Crystal; Space group; System; Functional; Remark; ΔE relative to the FM-initialised state [meV per Cr atom]
ZnPd6Cr; No. 123; spins up-up-down; PBEsol; doubtful; -29.38